Na2RbBO3 [Pmmn, #59], gap: G0W0, wavelength: 589, thickness: 500 by G₀W₀@r2SCAN → one-shot GW gap Eg to which the spectrum is adjusted 6.48 eV
BeSiO3 [Aem2, #39], gap: G0W0, wavelength: 160, thickness: 500 by G₀W₀@r2SCAN → one-shot GW gap Eg to which the spectrum is adjusted 9.33 eV
Cs2SiH2Br4 [I4/mmm], gap: G0W0, wavelength: 589, thickness: 500 by G₀W₀@r2SCAN → one-shot GW gap Eg to which the spectrum is adjusted 6.40 eV
In2Se3 [Cc], gap: G0W0, wavelength: 589, thickness: 500 by G₀W₀@r2SCAN → one-shot GW gap Eg to which the spectrum is adjusted 1.81 eV; vs measured: In2Se3 (phase not stated): band gap 1.3 eV (indirect, bulk)